[r2SCAN] NaNbO2 [P-6m2]: crystallographic density Dx = 5.61 g/cm³, E_compound − E_competing phases = 14 meV/atom, cohesive energy Ec = 5.75 eV per atom
[HSE06] silver copper scandium telluride (AgCuSc2Te4) [R3m]: calculated Eg = 0.99 eV
[r2SCAN] antifluorite lithium oxide: static dielectric constant ε0 = 7.1 [measured: static permittivity 6 (at 7-15 GHz, before irradiation, microwave cavity perturbation)]
[r2SCAN] Li-Al compound LiAl4 [Cmmm]: energy width of the hyperbolic regime = 0.00 eV, C* = 3, CIE L* = 91, CIELAB a* = -2, b* value = -3, minimum plasma energy over polarizations = 7.50 eV
[r2SCAN] Y-Ni-Au compound Y4NiAu3 [Pmm2]: total magnetic moment per atom = 0.00 μ_B/atom
[r2SCAN] ZnGa4As4S [Imm2]: ΔEf = -0.53 eV per atom
[r2SCAN] thallium hexachlorostannate [Fm-3m]: crystallographic density Dx = 4.89 g/cm³, E_compound − E_competing phases = -62 meV/atom, cohesive energy Ec = 2.92 eV per atom
[HSE06] platinum titanium oxide (Pt2TiO6) [P4_2/mnm]: ΔEf = -1.39 eV per atom